DFT results

At the vdW-DF-cx level, MgCu2F6 [P-31m] (remark: doubtful: it includes the strain energy of another functional's geometry) shows a formation energy from the elements of -2.16 eV per atom.
According to WC, BaCuIn [C2/m] (remark: doubtful: it includes the strain energy of another functional's geometry) has a formation energy from the elements of -0.21 eV per atom.
According to SCAN, MgLa2SnO6 [R-3] has a formation energy from the elements of -3.16 eV per atom.
According to MACE-MPA-0 (machine-learned potential), TiNi5Cu10 [Cmmm] has a formation energy from the elements of -0.01 eV per atom.
At the PBEsol level, Ni5CuIn9 [P31m] shows a formation energy from the elements of -0.17 eV per atom.
At the HSE06 level, Si4Se5O [C2/m] (remark: doubtful: it includes the strain energy of another functional's geometry) shows a formation energy from the elements of -0.12 eV per atom.
According to MACE-MPA-0 (machine-learned potential), Rh2CoAl4 [P4/mmm] has a formation energy from the elements of -0.79 eV per atom.
At the MACE-MPA-0 (machine-learned potential) level, CrWMo2C2N2 [P-3m1] shows a formation energy from the elements of -0.17 eV per atom.
According to SevenNet-0 (machine-learned potential), EuMg5Ga2 [Immm] has a formation energy from the elements of -0.21 eV per atom.
According to SCAN+rVV10, Hg2Cd3SSe4 [R3m] (remark: doubtful: it includes the strain energy of another functional's geometry) has a formation energy from the elements of -0.47 eV per atom.
At the optB88-vdW level, In2Ga2SeTe3 [Fmm2] (remark: doubtful: it includes the strain energy of another functional's geometry) shows a formation energy from the elements of -0.34 eV per atom.
At the GAM level, BaVBr6 [R-3] (remark: doubtful: it relaxed to a cell whose proportions differ from the given one's by over 8%) shows a formation energy from the elements of -1.21 eV per atom.